an N vacancy with added O near the interface of Si3N4 on the polar faces of GaN, 1.2 Å into the amorphous Si3N4 from interface 1, the Ga face, (0001), of GaN against Si3N4 by HSE06 (remark: one site in one model; shallow levels aren't counted) => stable charge state q for EF anywhere in the GaN band gap 1 e
a Ga dangling bond (backed by three N) with Mg in place of the Ga near the interface of Al2SiO5 on GaN(0001), 0.8 Å into the GaN from interface 1, the Ga face, (0001), of GaN against Al2SiO5 by HSE06 (remark: one site in one model; shallow levels aren't counted) => stable charge state q for EF anywhere in the GaN band gap 0.00 e